DFT results

At the PBE0 level, cotunnite-type BaH<sub>2</sub>(010) (film thickness 10.3 Å) shows an ionization potential of 4.55 eV.
At the PBE level, 3C-SiC(110) (7.7 Å thick hydrogen-passivated film) shows an ionization potential of 5.11 eV.
According to PBEsol, a freestanding sheet of Sn<sub>2</sub>GeSSe<sub>5</sub> (remark: doubtful) has an ionization potential of 5.94 eV.
At the PBEsol level, the (0001) surface of corundum-type In2O3 (R-3c) (7.3 Å film) shows an ionization potential of 6.77 eV. Experiment gives In2O3 (Ia-3) an ionisation energy of 8.15 eV.
At the LDA level, LaSO(110) (No. 64) (film thickness 5.4 Å) shows an ionization potential of 3.98 eV.
According to PBE, m-HfO<sub>2</sub>(001) (film thickness 13.1 Å) has an ionization potential of 7.05 eV.
At the HSE06 level, the (11-20) surface of InGa2AsSb2 (P3m1) (8.6 Å film) shows an ionization potential of 5.06 eV.
At the WC level, a freestanding sheet of CdMnBrCl<sub>3</sub> (remark: doubtful) shows an ionization potential of 6.24 eV.
According to HSEsol, the (11-20) surface of w-BN (P63mc) (5.1 Å film) has an ionization potential of 7.50 eV.
At the PBE+D3(BJ) level, a freestanding sheet of TiSn<sub>2</sub>S<sub>4</sub>Se<sub>2</sub> (No. 12) (layer count 2) shows an ionization potential of 5.79 eV.
According to PBE+D3, a sheet of Ga2SeS (P-3m1) (3 layers) (remark: doubtful) has an ionization potential of 5.74 eV.
According to PBE+D3(BJ), Be<sub>2</sub>Cd<sub>2</sub>HgTe<sub>5</sub>(11-20) (No. 160) (film thickness 6.4 Å) has an ionization potential of 5.16 eV.
At the PBE+D3(BJ) level, a freestanding sheet of ordered InGa<sub>0.5</sub>Al<sub>0.5</sub>Se<sub>3</sub> (No. 8) (1 monolayer) shows an ionization potential of 5.40 eV.
At the PBEsol level, Y<sub>2</sub>Sc<sub>2</sub>Si<sub>3</sub>(11-20) (No. 187) (film thickness 4.7 Å) shows an ionization potential of 3.50 eV.
According to vdW-DF-C09, a freestanding sheet of ordered Sn<sub>0.5</sub>Ge<sub>0.5</sub>Bi<sub>2</sub>Te<sub>4</sub> (No. 12) (1 monolayer) has an ionization potential of 5.17 eV.
According to r²SCAN, ordered Mg<sub>0.5</sub>Zn<sub>0.5</sub>Te(11-20) (No. 160) (film thickness 11.0 Å) has an ionization potential of 5.73 eV.
At the r²SCAN level, the (100) surface of HfZrO4 (P21) (10.2 Å film) shows an ionization potential of 7.54 eV.
At the PBEsol level, ordered Mg<sub>0.25</sub>Zn<sub>0.75</sub>S(100) (No. 31) (film thickness 9.6 Å) shows an ionization potential of 6.13 eV.
At the WC level, the (001) surface of rock-salt BaO (Fm-3m) (5.5 Å film) shows an ionization potential of 2.38 eV. As measured, BaO (Fm-3m) has an ionisation energy of 5 eV (photoemission threshold).
At the LDA level, ordered CuIn<sub>0.5</sub>Ga<sub>0.5</sub>O<sub>2</sub>(11-20) (No. 164) (film thickness 4.7 Å) shows an ionization potential of 5.04 eV.
At the PBE level, Be<sub>3</sub>ZnO<sub>4</sub>(110) (No. 38) (film thickness 5.1 Å) shows an ionization potential of 6.49 eV.
According to PBE, NaBaP(10-10) (No. 189) (film thickness 13.6 Å) has an ionization potential of 2.37 eV.
At the HSE06 level, a freestanding sheet of Bi<sub>2</sub>ScSbSe<sub>2</sub>Te<sub>4</sub> (No. 6) (1 monolayer) (remark: doubtful) shows an ionization potential of 5.69 eV.
According to PBEsol+D3(BJ), chalcopyrite BeSnAs<sub>2</sub>(110) (No. 122) (film thickness 15.8 Å) has an ionization potential of 4.90 eV.
At the HSE06@PBE level, a freestanding sheet of InGa<sub>5</sub>Se<sub>4</sub>S<sub>2</sub> (remark: doubtful) shows an ionization potential of 6.39 eV.
According to r²SCAN, CaF<sub>2</sub>(111) (No. 225) (film thickness 12.6 Å) has an ionization potential of 8.50 eV. Experiment gives CaF2 (Fm-3m) an ionisation energy of 11.96 eV (printed as work function, counted from valence band top).
At the HSE03 level, AlBiO<sub>3</sub>(11-20) (No. 148) (film thickness 5.0 Å) shows an ionization potential of 6.67 eV.
According to PBE+D3(BJ), a freestanding sheet of Re<sub>3</sub>Se<sub>4</sub>Cl (No. 2) (1 monolayer) has an ionization potential of 6.30 eV.
According to r2SCAN+D3(BJ), a freestanding sheet of SnHgSe<sub>2</sub> (No. 8) (layer count 2) (remark: doubtful) has an ionization potential of 5.66 eV.
At the HSE06@PBE level, a sheet of H4SnN2F2 (C2/m) (2 layers) shows an ionization potential of 6.81 eV.
At the WC level, CdHgZnTe<sub>3</sub>(010) (No. 44) (film thickness 4.5 Å) shows an ionization potential of 5.22 eV.
According to HSE06@PBE, a Vac<sub>Te</sub><sup>×</sup> center (next to 1 Te and 2 Zr) in a sheet of ZrTe<sub>5</sub> (36-atom host supercell) (remark: doubtful: the k-points may have missed a band edge, or a crossing of bands) has an ionization potential of 4.57 eV.